Calculated properties

1. Hf2CBi (P63/mmc), spin-orbit: if heavy: the Boltzmann equation for a metal (on r2SCAN's electron-phonon coupling, with PBEsol's spin-orbit correction) phonon-limited resistivity at 300 K in r2SCAN, with any correction for spin-orbit coupling 22.33 μΩ cm, phonon-limited resistivity at 300 K along the best direction in r2SCAN, with any correction for spin-orbit coupling 16.83 μΩ cm, ratio of the highest to the lowest resistivity by direction in r2SCAN, with any correction for spin-orbit coupling 3.82, mean free path of electrons at 300 K in r2SCAN, with any correction for spin-orbit coupling 6.1 nm, Drude lifetime of the electrons at 300 K in r2SCAN, with any correction for spin-orbit coupling 7.8 fs, resistivity at 300 K of a square wire 8 nm wide in r2SCAN, with any correction for spin-orbit coupling 25.0 μΩ cm
2. lanthanum cadmium oxide (La3CdO) (Pm-3m), spin-orbit: if heavy: phonons alone in r2SCAN, at 300 K phonon-limited resistivity at 300 K in r2SCAN, with any correction for spin-orbit coupling 29.05 μΩ cm, mean free path of electrons at 300 K in r2SCAN, with any correction for spin-orbit coupling 5.1 nm
3. BaCu3Ga2 intermetallic (Cmmm), spin-orbit: if heavy: phonons alone in r2SCAN, at 300 K phonon-limited resistivity at 300 K in r2SCAN, with any correction for spin-orbit coupling 25.38 μΩ cm, mean free path of electrons at 300 K in r2SCAN, with any correction for spin-orbit coupling 4.8 nm
4. Nb13Pd3 intermetallic (R-3m), spin-orbit: if heavy: phonons alone in r2SCAN, at 300 K phonon-limited resistivity at 300 K in r2SCAN, with any correction for spin-orbit coupling 35.35 μΩ cm, mean free path of electrons at 300 K in r2SCAN, with any correction for spin-orbit coupling 3.5 nm
5. Ti6ON2 (P-31m), spin-orbit: if heavy: phonons alone in r2SCAN, at 300 K phonon-limited resistivity at 300 K in r2SCAN, with any correction for spin-orbit coupling 97.15 μΩ cm, mean free path of electrons at 300 K in r2SCAN, with any correction for spin-orbit coupling 1.8 nm
6. Ag2Cd intermetallic (C2/c), spin-orbit: if heavy: phonons alone in r2SCAN, at 300 K phonon-limited resistivity at 300 K in r2SCAN, with any correction for spin-orbit coupling 4.18 μΩ cm, mean free path of electrons at 300 K in r2SCAN, with any correction for spin-orbit coupling 26.2 nm
7. NaAuGe (Pnma), spin-orbit: if heavy: the Boltzmann equation for a metal (on r2SCAN's electron-phonon coupling, with PBEsol's spin-orbit correction) phonon-limited resistivity at 300 K in r2SCAN, with any correction for spin-orbit coupling 27.23 μΩ cm, phonon-limited resistivity at 300 K along the best direction in r2SCAN, with any correction for spin-orbit coupling 20.15 μΩ cm, ratio of the highest to the lowest resistivity by direction in r2SCAN, with any correction for spin-orbit coupling 2.17, mean free path of electrons at 300 K in r2SCAN, with any correction for spin-orbit coupling 9.0 nm, Drude lifetime of the electrons at 300 K 11.4 fs, resistivity at 300 K of a square wire 8 nm wide in r2SCAN, with any correction for spin-orbit coupling 39.2 μΩ cm
8. lanthanum nickel boride (LaNi2B2) (I4/mmm), spin-orbit: if heavy: phonons alone in r2SCAN, at 300 K phonon-limited resistivity at 300 K in r2SCAN, with any correction for spin-orbit coupling 21.57 μΩ cm, mean free path of electrons at 300 K in r2SCAN, with any correction for spin-orbit coupling 4.9 nm
9. Ta3Mo5 (P4/mmm), spin-orbit: if heavy: the Boltzmann equation for a metal (on r2SCAN's electron-phonon coupling, with PBEsol's spin-orbit correction) phonon-limited resistivity at 300 K in r2SCAN, with any correction for spin-orbit coupling 5.71 μΩ cm, phonon-limited resistivity at 300 K along the best direction 4.94 μΩ cm, ratio of the highest to the lowest resistivity by direction 1.68, mean free path of electrons at 300 K in r2SCAN, with any correction for spin-orbit coupling 18.6 nm, Drude lifetime of the electrons at 300 K in r2SCAN, with any correction for spin-orbit coupling 20.5 fs, resistivity at 300 K of a square wire 8 nm wide in r2SCAN, with any correction for spin-orbit coupling 16.0 μΩ cm
10. Mg6Ag5Tl (P4/mmm), spin-orbit: if heavy: the Boltzmann equation for a metal (on r2SCAN's electron-phonon coupling, with PBEsol's spin-orbit correction) phonon-limited resistivity at 300 K in r2SCAN, with any correction for spin-orbit coupling 8.12 μΩ cm, phonon-limited resistivity at 300 K along the best direction in r2SCAN, with any correction for spin-orbit coupling 7.44 μΩ cm, ratio of the highest to the lowest resistivity by direction in r2SCAN, with any correction for spin-orbit coupling 1.33, mean free path of electrons at 300 K in r2SCAN, with any correction for spin-orbit coupling 15.2 nm, Drude lifetime of the electrons at 300 K 12.3 fs, resistivity at 300 K of a square wire 8 nm wide in r2SCAN, with any correction for spin-orbit coupling 16.2 μΩ cm
11. Y2RhGe (Amm2), spin-orbit: if heavy: phonons alone in r2SCAN, at 300 K phonon-limited resistivity at 300 K in r2SCAN, with any correction for spin-orbit coupling 68.13 μΩ cm, mean free path of electrons at 300 K in r2SCAN, with any correction for spin-orbit coupling 3.4 nm
12. Sc3Te2S2 (R-3m), spin-orbit: if heavy: the Boltzmann equation for a metal (on r2SCAN's electron-phonon coupling, with PBEsol's spin-orbit correction) phonon-limited resistivity at 300 K in r2SCAN, with any correction for spin-orbit coupling 93.44 μΩ cm, phonon-limited resistivity at 300 K along the best direction 67.51 μΩ cm, ratio of the highest to the lowest resistivity by direction 5.97, mean free path of electrons at 300 K in r2SCAN, with any correction for spin-orbit coupling 4.0 nm, Drude lifetime of the electrons at 300 K in r2SCAN, with any correction for spin-orbit coupling 8.5 fs, resistivity at 300 K of a square wire 8 nm wide in r2SCAN, with any correction for spin-orbit coupling 92.3 μΩ cm
13. Zr2BSb (P63/mmc), spin-orbit: if heavy: the Boltzmann equation for a metal (on r2SCAN's electron-phonon coupling, with PBEsol's spin-orbit correction) phonon-limited resistivity at 300 K in r2SCAN, with any correction for spin-orbit coupling 25.98 μΩ cm, phonon-limited resistivity at 300 K along the best direction in r2SCAN, with any correction for spin-orbit coupling 23.33 μΩ cm, ratio of the highest to the lowest resistivity by direction in r2SCAN, with any correction for spin-orbit coupling 1.18, mean free path of electrons at 300 K in r2SCAN, with any correction for spin-orbit coupling 6.2 nm, Drude lifetime of the electrons at 300 K 10.0 fs, resistivity at 300 K of a square wire 8 nm wide in r2SCAN, with any correction for spin-orbit coupling 33.2 μΩ cm
14. platinum germanide (PtGe2) (Fm-3m), spin-orbit: if heavy: the Boltzmann equation for a metal (on r2SCAN's electron-phonon coupling, with PBEsol's spin-orbit correction) phonon-limited resistivity at 300 K in r2SCAN, with any correction for spin-orbit coupling 23.17 μΩ cm, phonon-limited resistivity at 300 K along the best direction in r2SCAN, with any correction for spin-orbit coupling 23.17 μΩ cm, ratio of the highest to the lowest resistivity by direction in r2SCAN, with any correction for spin-orbit coupling 1.00, mean free path of electrons at 300 K in r2SCAN, with any correction for spin-orbit coupling 6.4 nm, Drude lifetime of the electrons at 300 K 6.76 fs, resistivity at 300 K of a square wire 8 nm wide in r2SCAN, with any correction for spin-orbit coupling 34.6 μΩ cm